- the MnP-type NiSi(010) / 12.3 C atoms per nm² / MnP-type NiSi(010) junction, listed from the bottom up, close-packed rows parallel: r²SCAN (remark: this method missed its lab check; an idealized interface; the parted faces rebuild; a lower structure may exist) work of separation (at the weakest cut) 2.57 J/m²